First-principles data

MnMo7 (#123), +1.6% biaxial strain in (100), no Poisson relaxation by DFT-PBEsol → computed electronic band gap 0.00 eV
SbH4Br (P4/nmm) by GLLB-SC → computed electronic band gap 5.67 eV
WMoO6 (P4/mmm), at 2.5 GPa by MS2 (remark: doubtful: the gap is so narrow that the bands may be crossed or inverted) → computed electronic band gap 0.07 eV
Mg2N4SiSn (#121) by DD-PBE0 → computed electronic band gap 2.94 eV